Task: estimate the r²SCAN result for In_{Ga} in YScCu₂Ga₂ in P3̄m1, No. 164 (substitution level 1/12).
Answer: density of states within about 0.4 eV of the Fermi level 0.471 states/eV per atom

Task: estimate the v2-sregTM result for the (100) surface of MgAg2Cu in I-4m2 (9.8 Å film).
Answer: work function 4.04 eV

Task: estimate the LDA result for As_{S} in Zr₅S₂Se₈ in P1̄, No. 2 (substitution level 1/4).
Answer: theoretical gap between filled and empty levels 0.000 eV

Task: estimate the r²SCAN result for a (110)-oriented film of TiIrO₄ (thickness ≈ 9 Å, indexed as {100} in the underlying tetragonal cell, S substituted for the outermost O).
Answer: work function 6.28 eV

Task: estimate the optB86b-vdW result for the (11-20) surface of PtBi2Se in R-3m (7.9 Å film) (remark: doubtful: it includes the strain energy of another functional's geometry).
Answer: surface energy 0.75 J/m2

Q: What does r2SCAN-L give for SrRh₂O₆ in P3̄1m, No. 162?
A: The density of states within about 0.4 eV of the Fermi level is 0.539 states/eV per atom, the spin polarisation near the Fermi level is -29.48 % and the largest spin moment on one atom is 0.933 μB.

Q: What does PBEsol give for the (001) surface of Co2Pd3Ni4 in C2/m (11.0 Å film)?
A: The magnetic moment is 0.86 μB/atom.

Task: estimate the HSE06+D3 result for a 2D form of phosphonium bromide in P4/nmm, No. 129 (3-layer slab).
Answer: cleavage energy 0.84 J/m2

Task: estimate the PBEsol result for V_{In}× in Co₃In₂O₈ in C2/m, No. 12 (26-atom host supercell).
Answer: density of states within about 0.4 eV of the Fermi level 0.560 states/eV per atom, spin polarisation near the Fermi level -50.43 %, net spin moment of the cell 4.964 μB and largest spin moment on one atom 0.648 μB

Q: What does PET-OMat-S (machine-learned potential) give for Mo_{V} in V₄AlSe₈ in F4̄3m, No. 216 (substitution level 1/8)?
A: The substitution energy is 0.36 eV.

Task: estimate the PET-OMat-S (machine-learned potential) result for Sc3Ti3FeBiSb in P-6.
Answer: elastic Debye temperature 314.7 K

Q: What does HSE06 give for Pt₂NiCuAl₆ in P3m1, No. 156?
A: The density of states within about 0.4 eV of the Fermi level is 0.170 states/eV per atom.